| Formula | Symmetry | Method | Result |
|---|---|---|---|
| tetragonal Au2 Ho1 Si2 | #139 | r2SCAN meta-GGA | Si–Si nearest-neighbor distance 2.28 Å; NN Au–Si separation 2.54 Å; NN Ho–Si separation 3.20 Å |
| tetragonal Ga1 Mg3 Sr4 | #123 | r2SCAN meta-GGA | NN Sr–Ga separation 3.40 Å; NN Sr–Mg separation 3.60 Å |
| trigonal Pt2 Rh1 | #164 | r2SCAN meta-GGA | NN Rh–Pt separation 2.73 Å |
| orthorhombic ordered HfGa0.75Al0.25 | #25 | r2SCAN meta-GGA | NN Ga–Al separation 2.50 Å; Ga–Ga nearest-neighbor distance 2.50 Å; NN Hf–Ga separation 2.76 Å |
| YRu3B2 | P6/mmm | r2SCAN meta-GGA | NN Ru–B separation 2.19 Å; Y–Y nearest-neighbor distance 3.01 Å |
| IrInSb | F-43m | r2SCAN meta-GGA | NN Ir–In separation 2.76 Å; NN Ir–Sb separation 2.76 Å |
| tetragonal Bi1 Ga1 In2 | #123 | r²SCAN+rVV10 | NN Ga–Bi separation 3.19 Å; In–In nearest-neighbor distance 3.19 Å |
| Tb2Pd2In | P4/mbm | r2SCAN meta-GGA | Pd–Pd nearest-neighbor distance 2.78 Å; NN Tb–Pd separation 2.84 Å; NN Pd–In separation 3.03 Å |
| hexagonal In3 Ir1 Mg3 Ni2 | #189 | r2SCAN meta-GGA | NN Mg–Ir separation 2.63 Å; NN Mg–Ni separation 2.73 Å; NN Ni–In separation 2.82 Å |
| CsPuIrO6 | C2/m | r2SCAN meta-GGA | NN Ir–O separation 1.88 Å; NN Pu–O separation 1.97 Å; NN Cs–O separation 3.26 Å |
| tetragonal Al4 Ca1 Y5 | #123 | r2SCAN meta-GGA | NN Y–Al separation 3.11 Å; Ca–Ca nearest-neighbor distance 3.60 Å |
| cubic Br6 Hg1 Pt1 Tl2 | #225 | r²SCAN+rVV10 | NN Pt–Br separation 2.52 Å; NN Hg–Br separation 2.84 Å; NN Tl–Br separation 3.79 Å |
| monoclinic Br6 K2 Mg1 Mn1 | #14 | r²SCAN+U+rVV10 | NN Mg–Br separation 2.67 Å; NN Mn–Br separation 2.69 Å; NN K–Br separation 3.24 Å |
| orthorhombic Cu1 K2 O7 P2 | #62 | r²SCAN+U | NN P–O separation 1.49 Å; NN Cu–O separation 1.95 Å; NN K–O separation 2.59 Å |
| cubic Pr1 Sn3 | #221 | r2SCAN meta-GGA | NN Pr–Sn separation 3.38 Å |
| RbBiHgF6 | P312 | r2SCAN meta-GGA | NN Bi–F separation 2.27 Å; NN Hg–F separation 2.32 Å; NN Rb–F separation 2.85 Å |
| monoclinic At3 Cu1 Li2 | #9 | r²SCAN+rVV10 | NN Cu–At separation 2.70 Å; NN Li–At separation 2.82 Å |
| TbNi12B6 | R-3m | r2SCAN meta-GGA | NN Ni–B separation 2.02 Å; NN Tb–Ni separation 3.04 Å |
| rhombohedral Rb3 S8 U3 V1 | #166 | r²SCAN+rVV10 | NN V–S separation 2.61 Å; NN U–S separation 2.73 Å; NN Rb–S separation 3.28 Å |
| orthorhombic Nb2 Ru2 Zn1 | #63 | r2SCAN meta-GGA | NN Nb–Ru separation 2.59 Å; NN Ru–Zn separation 2.70 Å |
| triclinic Au1 Cl2 Se6 | #2 | r²SCAN+rVV10 | Se–Se nearest-neighbor distance 2.33 Å; NN Au–Cl separation 2.45 Å |
| rhombohedral Mn3 Rh1 Se6 | #146 | r2SCAN meta-GGA | NN Rh–Se separation 2.50 Å; NN Mn–Se separation 2.54 Å |
| hexagonal C2 P1 Sb1 Zr4 | #187 | r2SCAN meta-GGA | NN Zr–C separation 2.33 Å; NN Zr–P separation 2.67 Å; NN Zr–Sb separation 3.03 Å |
| triclinic C25H24AgN8O3P | #1 | r²SCAN+rVV10 | NN C–H separation 1.08 Å; NN C–N separation 1.16 Å; NN O–N separation 1.25 Å; C–C nearest-neighbor distance 1.39 Å; NN C–P separation 1.82 Å; NN Ag–N separation 2.28 Å |